* Mo2N(10-11) [No. 166], 4.9 Å slab: GGA-PBEsol surface energy σ 2.42 J/m2
* TiPtSi(110) [No. 216], 10.4 Å slab: GGA-PBE surface energy σ 2.07 J/m2
* FeB-type HfSi(001) [No. 62], 15.6 Å slab: WC (remark: doubtful: it includes the strain energy of another functional's geometry) surface energy σ 2.61 J/m2
* NaBiS2(11-20) [No. 166], 6.0 Å slab: PBE+D3(BJ) (remark: doubtful: it includes the strain energy of another functional's geometry) surface energy σ 0.93 J/m2
* Tl2WCl6 [Fm-3m], (110) surface, 14.2 Å film: PET-OMat-S (machine-learned potential) surface energy σ 0.05 J/m2
* RuCo6(100) [No. 12], 3.9 Å slab: SevenNet-0 (machine-learned potential) surface energy σ 2.66 J/m2
* wurtzite InN(10-10) [No. 186], 12.3 Å slab: GGA-PBEsol surface energy σ 1.36 J/m2
* PVO4(100) [No. 82], 10.5 Å slab: WC (remark: doubtful: it includes the strain energy of another functional's geometry) surface energy σ 0.69 J/m2
* HfPdSi [Pnma], (010) surface, 3.9 Å film: PET-OMat-S+D3(BJ) (machine-learned potential) surface energy σ 2.43 J/m2
* Ba2N [R-3m], (11-20) surface, 11.8 Å film: GGA-PBEsol surface energy σ 0.28 J/m2
* TiO2(10-11) [No. 152], 3.9 Å slab: Buckingham (force field) surface energy σ 0.64 J/m2; vs experimental value: TiO2 (rutile, P42/mnm): mean surface energy = 2.2 J/m² (anhydrous surface)
* Ta2O5(010) [No. 65], 13.1 Å slab: GGA-PBE surface energy σ 0.61 J/m2
* Hf2NbTi2C5(010) [No. 44], 8.9 Å slab: r²SCAN (remark: doubtful: it includes the strain energy of another functional's geometry) surface energy σ 1.68 J/m2
* Ni [Fm-3m], (111) surface, 12.2 Å film: WC (remark: doubtful: it includes the strain energy of another functional's geometry) surface energy σ 2.27 J/m2; vs experimental value: Ni (Fm-3m): mean surface energy = 1.81 J/m² (at the melting point)
* Ti3Pd5(110) [No. 123], 4.7 Å slab: r²SCAN (remark: doubtful: it includes the strain energy of another functional's geometry) surface energy σ 1.65 J/m2
* zinc-blende CdO(110), 9.0 Å slab: GGA-PBEsol surface energy σ 0.81 J/m2; vs experimental value: CdO (Fm-3m): mean surface energy = 0.5 J/m² (rough surface enthalpy from heat of dissolution of powder, heat of solution calorimetry)
* In2AlNP2(11-20) [No. 156], 3.8 Å slab: RPBE (remark: doubtful: it includes the strain energy of another functional's geometry) surface energy σ 0.40 J/m2
* ScAlO3(11-20) [No. 161], 7.6 Å slab: GGA-PBE (remark: doubtful: it includes the strain energy of another functional's geometry) surface energy σ 1.51 J/m2
* face-centered cubic Rh(111), 10.9 Å slab: PET-MAD-S 1.6 (machine-learned potential) surface energy σ 2.27 J/m2
* In2PSb(11-20) [No. 160], 6.6 Å slab: GGA-PBEsol surface energy σ 0.52 J/m2
* pyrite-type SnO2(001), 10.3 Å slab: SevenNet-0 (machine-learned potential) surface energy σ 1.30 J/m2
* PtSn4(001) [No. 68], 6.5 Å slab: PET-MAD-S 1.6 (machine-learned potential) surface energy σ 0.62 J/m2
* rock-salt TiN [Fm-3m], (110) surface, 10.5 Å film: MEAM (force field) surface energy σ 3.26 J/m2
* In3As2Sb [I-4m2], (100) surface, 8.8 Å film: SCAN (remark: doubtful: it includes the strain energy of another functional's geometry) surface energy σ 0.50 J/m2